{"compound": "fluorinated monoclinic HfO₂(-111) surface at a F coverage of 18.3 nm⁻²", "system": "reaction Hf(NH3)* + NH3(g) → Hf(NH3)2* at a top Hf atom (originally bonded to 6 F; already out on the surface, 6.3 Å from its lattice site), rebuilt surface geometry, in-plane cell area 1.31 nm²", "method": "HSE06-D3(BJ)//r²SCAN+rVV10", "remark": "not checked against measurements; the surface has many rebuilt forms, and lower ones may exist; the surface is metastable, as it has a lower form", "ΔE_uptake of the ligand [eV]": -1.53}